DFT results

At the r2SCAN level, ScRhIr6 (space group Fm-3m) shows a first-neighbor distance r(Rh–Ir) of 2.74 angstrom and a first-neighbor distance r(Sc–Ir) of 2.74 angstrom.
According to r²SCAN+U, Co2P2O7 (space group P-1) has a first-neighbor distance r(P–O) of 1.52 angstrom and a first-neighbor distance r(Co–O) of 2.05 angstrom.
According to r2SCAN, O₆PbRh₂Tl₂ (space group C2/m, no. 12) has a first-neighbor distance r(Rh–O) of 2.06 angstrom, a first-neighbor distance r(Pb–O) of 2.24 angstrom and a first-neighbor distance r(Tl–O) of 2.72 angstrom.
At the r²SCAN+rVV10 level, BiTe₃Zr₄ (space group Pmmn, no. 59) shows a first-neighbor distance r(Zr–Te) of 2.94 angstrom and a first-neighbor distance r(Bi–Zr) of 3.00 angstrom.
According to r2SCAN, O₃PbTi (space group R3̄c, no. 167) has a first-neighbor distance r(Ti–O) of 1.97 angstrom and a first-neighbor distance r(Pb–O) of 2.68 angstrom.
According to r²SCAN+rVV10, Ba4GeBr4 (space group C2/m) has a first-neighbor distance r(Ba–Ge) of 3.13 angstrom and a first-neighbor distance r(Ba–Br) of 3.25 angstrom.
According to r2SCAN, Rh5Zn2GaB2 (space group P4/mbm) has a first-neighbor distance r(Rh–B) of 2.12 angstrom, a first-neighbor distance r(Rh–Ga) of 2.54 angstrom and a first-neighbor distance r(Zn–B) of 2.58 angstrom.
At the r²SCAN+rVV10 level, MgNp₃Rb₃S₈ (space group C2/m, no. 12) shows a first-neighbor distance r(Mg–S) of 2.70 angstrom, a first-neighbor distance r(Np–S) of 2.70 angstrom and a first-neighbor distance r(Rb–S) of 3.30 angstrom.
At the r2SCAN level, B₂LuO₆Sc (space group R3̄, no. 148) shows a first-neighbor distance r(B–O) of 1.38 angstrom, a first-neighbor distance r(Sc–O) of 2.12 angstrom and a first-neighbor distance r(Lu–O) of 2.24 angstrom.
According to r2SCAN, AgPS₃ (space group C2/m, no. 12) has a first-neighbor distance r(P–S) of 1.99 angstrom and a first-neighbor distance r(Ag–S) of 2.64 angstrom.
At the r2SCAN level, AsCu₂Pd₃ (space group Cmmm, no. 65) shows a first-neighbor distance r(Pd–As) of 2.53 angstrom and a first-neighbor distance r(Pd–Cu) of 2.61 angstrom.
At the r²SCAN+rVV10 level, As₂Fr₂S₆Sn (space group P3̄m1, no. 164) shows a first-neighbor distance r(As–S) of 2.25 angstrom, a first-neighbor distance r(Sn–S) of 2.58 angstrom and a first-neighbor distance r(Fr–As) of 3.68 angstrom.